Calculated properties

HSE06 predicts that Mg on Si's site next to vanadium (V, which isn't a vacancy) on Si's site in 4H-SiC (space group P63mc) (4H polytype, charge 0, spin 1/2, on the hexagonal site of Si and the quasi-cubic site of Si, about C1 symmetry, nucleus: C with 4 Si at 1.88 to 1.90 Å, 2.89 Å from the atom with the most spin) has an isotropic ¹³C hyperfine coupling a of 12.6 MHz, an axial ¹³C hyperfine coupling b (A∥ = a + 2b) of 9.40 MHz, a net spin on the atom (in its Voronoi cell) of 0.082 electrons, a net s spin on the atom (in its PAW sphere) of 0.003 electrons and a net p spin on the atom (in its PAW sphere) of 0.051 electrons.